CaScSiO4(OH) (space group P212121) (spin-restricted) was studied in r²SCAN, where its average volume per atom equals 11 Å^3/atom. Ag5Bi4S9 (space group I4/mmm) was studied in r²SCAN+rVV10, where its average volume per atom equals 22 Å^3/atom. AgCo3GeO8 (space group R-3m) was studied in r²SCAN, where its average volume per atom equals 12 Å^3/atom. Hf6Ta3Sn4C6 (space group P-3m1) was studied in LDA, where its average volume per atom equals 15 Å^3/atom.